DFT results

## gas-phase La(SiH3)Cl2 fragmenting into La(SiH3)Cl and atomic chlorine
CCSD(T)//ωB97X-D3(BJ) results
remark: not checked against measurements
bond strength (BDE, 0 K): 5.28 eV

## gas-phase dissociation EtCOOH → CH3CHC(O)OH + H, parent molecule: propionic acid
CCSD(T)//ωB97X-D3(BJ) results
remark: not checked against measurements
bond strength (BDE, 0 K): 3.98 eV

## the gas-phase dissociation SiHBrI → SiBrI + H
CCSD(T)//ωB97X-D3(BJ) results
remark: not checked against measurements
bond strength (BDE, 0 K): 2.06 eV

## the gas-phase dissociation HfCl4(PH3) → HfCl4 + PH3
PBE0-D3(BJ)//ωB97X-D3(BJ) results
remark: not checked against measurements
bond strength (BDE, 0 K): 0.45 eV